Calculated properties

Crystal & System & Theory & Remark & Result \\
\hline
bare cubic TaN(100), distorted & reaction [C4H9O3P]H* + MoCl5 → [C4H9O3P]MoCl4* + HCl at a full inhibitor layer of butylphosphonic acid (bound by BuPO3H2 → PC4H10O3* + ½ H2; 5.2 per nm²), less one molecule per cell,, 1.54 nm² cell & optB88-vdW//r²SCAN+rVV10 & not checked against measurements; a structure isn't fully relaxed; from a constrained structure, not a true saddle; its electronic state is in doubt; the ideal slab's distortion is peculiar to this cell; the reference layer relaxed to a lower form; the true top may be higher & saddle-point energy relative to the isolated reactants 0.31 eV \\
bare Ru(0001) & tetrakis(dimethylamido)hafnium adsorbed on a full inhibitor layer of diethyl disulfide (bound by Et2S2 → 2 C2H5S*; 2.5 per nm²), 1.57 nm² cell, gas at 10 Pa & transition-state theory on rev-vdW-DF2//r²SCAN+rVV10 & not checked against measurements; with estimated vibrations & log10(equilibrium coverage) of the molecularly adsorbed species at 250 °C, as a fraction of sites and with reactions neglected -10.4 \\
β-Si3N4(0001) with 6.0 OH and 6.0 NH per nm², carrying the product of O-H* + RuCp2 → O-Ru(C5H5)* + CpH & reaction Ru(C5H5)* + H2 → RuH(C5H5)* + H* (with that H on an atom that held the fragment), 1.50 nm² cell & rev-vdW-DF2//r²SCAN+rVV10 & not checked against measurements; the slab has a lower form & ΔE, separated reactants → adsorbed products, annealed surface -0.04 eV \\
Mo(110) (clean surface) & reaction Mo(CO)6 → Mo(CO)6* (between the inhibitors) at a full inhibitor layer of (dimethylamino)trimethylsilane (bound by SiMe3(NMe2) → SiC5H14N* + ½ H2; 2.0 per nm²), 1.54 nm² cell, gas at 10 Pa & transition-state theory on rev-vdW-DF2//r²SCAN+rVV10 & not checked against measurements; from a constrained structure, not a true saddle; its electronic state is in doubt; other bonds change too; the inhibitors move aside, over an unknown barrier; the top may be a constrained point on the way into the layer; with estimated vibrations & log10 of the net rate per site in s⁻¹ at 150 °C, for this reaction in the absence of competing ones -9.1; log10 of the net rate per site in s⁻¹ at 250 °C, for this reaction in the absence of competing ones -8.0; log10 of the net rate per site in s⁻¹ at 350 °C, for this reaction in the absence of competing ones -7.2 \\
dried a-SiO2 with strained, exposed Si sites and 1.4 free OH/nm² & tetrakis(dimethylamido)hafnium adsorbed on a full inhibitor layer of aniline (bound by aniline → C6H6N* + H*; 1.4 per nm²), 1.45 nm² cell & rev-vdW-DF2//r²SCAN+rVV10 & not checked against measurements; one patch of a glass that a learned potential made; the slab has a lower form & energy change on adsorption of the intact molecule (negative if bound) -1.62 eV \\
amorphous HfO2 surface with 6.7 F atoms per nm² & reaction HfCl4 → HfCl3* + Cl*, 1.19 nm² cell, gas at 10 Pa & transition-state theory on rev-vdW-DF2//r²SCAN+rVV10 & this method missed its lab check on sticking probabilities; a lower path may exist; an unconfirmed saddle; includes a rearrangement of the surface; one patch of a glass that a learned potential made; the saddle may be that of another motion; the slab has a lower form; with estimated vibrations & activation energy for reaction out of the adsorbed state from the Arrhenius equation at 250 °C 0.50 eV; log10 of the rate constant from the adsorbed state in s⁻¹ at 250 °C 7.9; log10 of the one-way (forward) rate per site in s⁻¹ at 250 °C, with no reverse reaction 4.1 \\
bare (100) face of TiN & reaction [C6H5N]H* + Y(MeCp)3 → [C6H5N]Y(MeCp)2* + MeCpH (Y(MeCp)3 = tris(methylcyclopentadienyl)yttrium) at a full inhibitor layer of aniline (bound by aniline → C6H6N* + ½ H2; 4.5 per nm²), 1.78 nm² cell, gas at 10 Pa & transition-state theory on optB88-vdW//r²SCAN+rVV10 & not checked against measurements; from a constrained structure, not a true saddle; the final products' energy is unknown; with estimated vibrations & log10 of the net rate per site in s⁻¹ at 150 °C, for this reaction in the absence of competing ones -57.9; log10 of the net rate per site in s⁻¹ at 250 °C, for this reaction in the absence of competing ones -47.1; log10 of the net rate per site in s⁻¹ at 350 °C, for this reaction in the absence of competing ones -39.7 \\
W(110) (clean surface) & reaction C8H20NSi* + H2O → SiMe2(nBu)(NMe2) + OH* at a full inhibitor layer of butyl(dimethylamino)dimethylsilane (bound by SiMe2(nBu)(NMe2) → SiC8H20N* + ½ H2; 2.0 per nm²), 1.48 nm² cell, gas at 10 Pa & transition-state theory on r²SCAN+rVV10 & this method missed its lab check on layers' densities and losses & −kB d ln k_des/d(1/T) of the gaseous product at 250 °C 1.10 eV; log10 of the pre-exponential factor for product desorption in s⁻¹ at 250 °C 18.8; 250 °C desorption rate constant of the gaseous product, as log10(k/s⁻¹) 8.2 \\
amorphous Al2O3 with 7.2 OH/nm² & reaction MoCl5 → MoCl4* + Cl* at a full inhibitor layer of benzoic acid (bound by PhCOOH + OH* → C7H5O2* + H2O; 4.5 per nm²), less one molecule per cell,, 1.11 nm² cell, gas at 10 Pa & transition-state theory on rev-vdW-DF2//r²SCAN+rVV10 & not checked against measurements; from a constrained structure, not a true saddle; one patch of a glass that a learned potential made; the slab has a lower form; with estimated vibrations & log10 of the rate constant from the adsorbed state in s⁻¹ at 400 °C 0.5 \\
amorphous WO3 with 4.1 OH per nm² (a model of tungsten's native oxide) & reaction Ru(chd)(CO)3 → C9H7O3Ru* + H* (by C-H scission; Ru(chd)(CO)3 = tricarbonyl(1,3-cyclohexadiene)ruthenium), 1.46 nm² cell & optB88-vdW//r²SCAN+rVV10 & r2SCAN+rVV10 missed its lab check on barriers; a higher saddle may lie on the way; an unconfirmed saddle; one patch of a glass that a learned potential made & Ea from the adsorbed state 2.12 eV; saddle-point energy relative to the isolated reactants 1.22 eV \\
Cu(111) (clean surface) & reaction Hf(MeCp)2Me2 → Hf(MeCp)2Me* + Me* (Hf(MeCp)2Me2 = dimethylbis(methylcyclopentadienyl)hafnium) at a full inhibitor layer of butanethiol (bound by BuSH → C4H9S* + ½ H2; 6.1 per nm²), less one molecule per cell,, 1.48 nm² cell, gas at 10 Pa & transition-state theory on r²SCAN+rVV10 & not checked against measurements; a higher saddle may lie on the way; a product has no bond to the surface, and might desorb; a surface atom is drawn up, over an unknown barrier; from a constrained structure, not a true saddle; its electronic state is in doubt; the inhibitors move aside, over an unknown barrier; the product can fall back, so it assumes a further step that takes 1 s; with estimated vibrations & log10 of the net rate per site in s⁻¹ at 150 °C, for this reaction in the absence of competing ones -36.0; log10 of the net rate per site in s⁻¹ at 250 °C, for this reaction in the absence of competing ones -30.7; log10 of the net rate per site in s⁻¹ at 350 °C, for this reaction in the absence of competing ones -28.0 \\
a-MoO3 with 4.1 OH/nm² (Mo native oxide model) & H2 adsorbed on a full inhibitor layer of 3-hexyne (bound by hexyne + H* → C6H11*; 2.7 per nm²), 1.46 nm² cell & r²SCAN+rVV10 & this method missed its lab check on layers' densities and losses; one patch of a glass that a learned potential made & energy change on adsorption of the intact molecule (negative if bound) -0.14 eV \\